Computed values

AlIn$_3$P$_2$Sb$_2$ (space group P3m1) by DFT-r2SCAN -> volume 28.9 A^3/atom